First-principles data

## NH2/GaN(10-10)-(OH,H) with one OH on every top Ga and one H on every top N, coverage 1.01 per nm², intact
RPBE-D3//r2SCAN+rVV10 results
remark: not checked against measurements
binding energy to the surface (negative if bound): -0.42 eV

## CH3OH/Ir(111) precovered with hfac at a density of 1.9 nm⁻², 1.61 nm² cell, hfac: hexafluoroacetylacetonate
RPBE//rev-vdW-DF2 results
remark: the same calculation in rev-vdW-DF2 missed its lab check on clean surfaces
ΔE_ads (negative for stable adsorption): 0.27 eV

## Ru(CO)5* on RuAl(100) (Al-terminated) with 16.1 H per nm² pre-adsorbed, 1.61 nm² cell
RPBE//rev-vdW-DF2 results
remark: the same calculation in rev-vdW-DF2 missed its lab check on clean surfaces
ΔE_ads (negative for stable adsorption): -0.60 eV
change in adsorption energy relative to the clean surface (positive = weaker binding): -0.19 eV

## MoCp2Cl2 adsorbed on Mo(110) precovered with 14.3 Al per nm², 1.75 nm² cell
r2SCAN+rVV10//rev-vdW-DF2 results
remark: the same calculation in rev-vdW-DF2 missed its lab check on clean surfaces
ΔE_ads (negative for stable adsorption): -1.72 eV

## Pt(MeCp)Me3 adsorbed on bare β-Si3N4(0001), coverage 0.67 per nm², intact
RPBE-D3//r2SCAN+rVV10 results
remark: not checked against measurements; partly dissociated, with a bond stretched by over 18%; the surface is metastable, as it has a lower form; at best metastable, as a reacted form is lower in r2SCAN+rVV10
binding energy to the surface (negative if bound): -2.13 eV

## Zr(NEtMe)4 adsorbed on a free monolayer of WS2, coverage 0.72 per nm², intact
RPBE-D3//r2SCAN+rVV10 results
remark: not checked against measurements
binding energy to the surface (negative if bound): -1.01 eV

## Al(hfac)(CH3)2 adsorbed on Al/Cu-terminated η2-CuAl(001) (axes b < c < a), hfac: hexafluoroacetylacetonate
r2SCAN+rVV10//rev-vdW-DF2 results
remark: the same calculation in rev-vdW-DF2 missed its lab check
ΔE_ads (negative for stable adsorption): -3.05 eV
formation energy with Al(s), CH4(g), H2O(g), HF(g) and H2(g) as reference species: 6.91 eV

## Hf(NEtMe)4 adsorbed on bare bixbyite Y2O3(111), coverage 0.52 per nm², intact
rev-vdW-DF2//r2SCAN+rVV10 results
remark: not checked against measurements
binding energy to the surface (negative if bound): -2.72 eV

## adsorbed NiCl2 on NiSi(111) (mixed Ni/Si termination, CH3 precoverage 5.2 nm⁻²), 1.16 nm² cell
rev-vdW-DF2 results
remark: this method missed its lab check on clean surfaces; the layer rearranges into a higher form than its reference, and a lower one may exist; it may split as it lands
ΔE_ads (negative for stable adsorption): -3.24 eV
change in adsorption energy relative to the clean surface (positive = weaker binding): 0.90 eV

## SF6 adsorbed on a free monolayer of h-BN, coverage 0.74 per nm², intact
r2SCAN+rVV10 results
remark: not checked against measurements
binding energy to the surface (negative if bound): -0.24 eV

## EtSH adsorbed on Si(100)-(2×1), with one Br on each dimer atom, coverage 0.85 per nm², intact
r2SCAN+rVV10 results
remark: not checked against measurements
binding energy to the surface (negative if bound): -0.31 eV

## adsorbed Cl atom on the Si-terminated CoSi2(111) surface precovered with 10.8 H atoms/nm², 1.12 nm² cell
RPBE//rev-vdW-DF2 results
remark: the same calculation in rev-vdW-DF2 missed its lab check on clean surfaces
ΔE_ads (negative for stable adsorption): -3.15 eV
change in adsorption energy relative to the clean surface (positive = weaker binding): -0.40 eV